Simulation summary

compound & system & functional & remark & result \\
\hline
amorphous SiO$_{2}$ with 4.1 OH per 100 Å² of surface & reaction O-H* + HfCp(NMe2)3 → O-Hf(C5H5)(NMe2)2* + HNMe2 (HfCp(NMe2)3 = (cyclopentadienyl)tris(dimethylamido)hafnium) at a full inhibitor layer of bis(dimethylamino)dimethylsilane (bound by SiMe2(NMe2)2 + H* → SiC4H12N* + C2H7N; 2.1 per nm²), 1.45 nm² supercell, gas pressure 10 Pa & transition-state theory on optB88-vdW//r2SCAN+rVV10 & not checked against measurements; an unconfirmed saddle; one patch of a glass that a learned potential made; the slab has a lower form; with estimated vibrations & Arrhenius activation energy of the surface reaction starting from the adsorbed state at 250 °C 0.77 eV; log k (base 10, k in s⁻¹) for the surface reaction from the adsorbed state at 250 °C 2.4; log10 of the reactive sticking coefficient at 250 °C -7.0 \\
β-Si$_{3}$N$_{4}$(0001) slab carrying 6.0 OH and 6.0 NH surface groups per nm² & reaction O-H* + Hf(NO3)4 → O-Hf(NO3)3* + HNO3, 1.50 nm² supercell, gas pressure 10 Pa & transition-state theory on r2SCAN+rVV10 & this method missed its lab check on sticking probabilities; includes a surface proton's move; the slab has a lower form & Arrhenius activation energy of the surface reaction starting from the adsorbed state at 250 °C 0.98 eV; log10 A (s⁻¹), reaction from the adsorbed state, 250 °C 12.1; log k (base 10, k in s⁻¹) for the surface reaction from the adsorbed state at 250 °C 2.7 \\
clean ruthenium (0001) surface & reaction Ru(PhEt)(Et-chd) → Ru(PhEt)* + Et-chd* (Ru(PhEt)(Et-chd) = (1-ethyl-1,4-cyclohexadiene)(ethylbenzene)ruthenium) at a full inhibitor layer of ethanol (bound by EtOH → C2H5O* + ½ H2; 5.7 per nm²), less one molecule per cell,, 1.57 nm² supercell, gas pressure 10 Pa & transition-state theory on rev-vdW-DF2//r2SCAN+rVV10 & not checked against measurements; from a constrained structure, not a true saddle; the inhibitors move aside, over an unknown barrier; the top may be a constrained point on the way into the layer; with estimated vibrations & Arrhenius activation energy of the surface reaction starting from the adsorbed state at 250 °C 1.93 eV; log k (base 10, k in s⁻¹) for the surface reaction from the adsorbed state at 250 °C -5.0; log10 of the rate constant of the reverse reaction in s⁻¹ at 250 °C 8.2; lg(r$_{f}$ / s⁻¹) per site, reverse reaction excluded, T = 250 °C -15.8 \\
amorphous Al$_{2}$O$_{3}$ with 7.2 OH per 100 Å² of surface & reaction O-H* + MoO2Br2 → O-MoO2Br* + HBr at a full inhibitor layer of acetic acid (bound by AcOH + OH* → C2H3O2* + H2O; 5.4 per nm²), 1.11 nm² supercell, gas pressure 10 Pa & transition-state theory on HSE06-D3(BJ)//r2SCAN+rVV10 & not checked against measurements; one patch of a glass that a learned potential made; the reference layer relaxed to a lower form; the slab has a lower form; with estimated vibrations & Arrhenius activation energy of the surface reaction starting from the adsorbed state at 400 °C 1.84 eV; log k (base 10, k in s⁻¹) for the surface reaction from the adsorbed state at 400 °C -0.6; log10 of the reactive sticking coefficient at 400 °C -10.7 \\
Cu$_{2}$O(100) with 5.6 bridging OH per 100 Å² (model for the native oxide on copper) & reaction Ru(tmm)(CO)3 → Ru(tmm)(CO)2* + CO (Ru(tmm)(CO)3 = tricarbonyl(trimethylenemethane)ruthenium) at a full inhibitor layer of 3-hexyne (bound by hexyne + H* → C6H11*; 2.8 per nm²), 1.43 nm² supercell, gas pressure 10 Pa & transition-state theory on HSE06-D3(BJ)//r2SCAN+rVV10 & not checked against measurements; a higher saddle may lie on the way; an unconfirmed saddle; with estimated vibrations & Arrhenius activation energy of the surface reaction starting from the adsorbed state at 250 °C 2.78 eV; log k (base 10, k in s⁻¹) for the surface reaction from the adsorbed state at 250 °C -14.4; log10 of the reactive sticking coefficient at 250 °C -28.8 \\
bare Cu(111) & reaction [C4H9O3P]H* + RuO4 → [C4H9O3P]RuO3(OH)* at a full inhibitor layer of butylphosphonic acid (bound by BuPO3H2 → PC4H10O3* + ½ H2; 5.4 per nm²), less one molecule per cell,, 1.48 nm² cell, gas at 10 Pa & transition-state theory on r2SCAN+rVV10 & not checked against measurements; from a constrained structure, not a true saddle; its electronic state is in doubt; the adsorbed precursor is ionized, so this holds only at about one per cell; the rate leaves out the wait in a deeper state, so may be far too fast; the reference layer relaxed to a lower form; the top may be a constrained point on the way into the layer; with estimated vibrations & Arrhenius activation energy of the surface reaction starting from the adsorbed state at 250 °C 0.53 eV; log10 A (s⁻¹), reaction from the adsorbed state, 250 °C 12.1; log k (base 10, k in s⁻¹) for the surface reaction from the adsorbed state at 250 °C 7.0 \\
bare W(110) & reaction MoOF4 → MoF4* + O* at a full inhibitor layer of bis(dimethylamino)dimethylsilane (bound by SiMe2(NMe2)2 → SiC4H12N* + C2H6N*; 1.3 per nm²), 1.48 nm² cell, gas at 10 Pa & transition-state theory on rev-vdW-DF2//r2SCAN+rVV10 & not checked against measurements; from a constrained structure, not a true saddle; the top may be a constrained point on the way into the layer; with estimated vibrations & Arrhenius activation energy of the surface reaction starting from the adsorbed state at 400 °C 0.28 eV; log k (base 10, k in s⁻¹) for the surface reaction from the adsorbed state at 400 °C 11.5; log10 of the rate constant of the reverse reaction in s⁻¹ at 400 °C 2.0; log10 of the reactive sticking coefficient at 400 °C -0.3 \\
amorphous HfO2 with 6.7 OH per nm² & reaction O-H* + HfI4 → O-HfI3* + HI at a full inhibitor layer of bis(dimethylamino)dimethylsilane (bound by SiMe2(NMe2)2 + H* → SiC4H12N* + C2H7N; 1.7 per nm²), less one molecule per cell,, 1.19 nm² cell, gas at 10 Pa & transition-state theory on ωB97M-V//r2SCAN+rVV10 & not checked against measurements; from a constrained structure, not a true saddle; one patch of a glass that a learned potential made; the top may be a constrained point on the way into the layer; with estimated vibrations & Arrhenius activation energy of the surface reaction starting from the adsorbed state at 250 °C 0.22 eV; log k (base 10, k in s⁻¹) for the surface reaction from the adsorbed state at 250 °C 11.4; log10 of the reactive sticking coefficient at 250 °C 0.0 \\